Simulation summary

formula  space group  functional  remark  top zone-centre optical mode [cm^-1]
In$_2$Cu$_2$BiSb  P$\bar{4}$m2  DFT-LDA  without LO-TO splitting  167